Simulation summary

Q: What does r2SCAN+rVV10 give for a lone Ge ad-atom on Rh(100) (remark: the program warned about an electronic state)?
A: The closest Rh separation at the energetically most favourable adsorption site is 2.43 Å, the elevation above the unadsorbed surface's outermost atom at the energetically lowest site is 1.52 Å, the Bader charge at the preferred adsorption site is 0.35 e and the abs(m_s) of the adatom from Hirshfeld partitioning, lowest-energy adsorption site is 0.00 μB.